Computed values

With vdW-DF-cx, we obtain for the (001) surface of YNbO4 (space group P2/c) (10.6 Å film) (remark: doubtful: it includes the strain energy of another functional's geometry) an E_surf of 1.24 J/m². Calculations on a neutral Ni vacancy in HfNiSi (space group I-4m2) (under -0.75% of biaxial strain in the (001) plane (on the ordered crystal's own axes), 24-atom cell, from the pure elements) with PBE yield an energy of formation of 1.49 eV.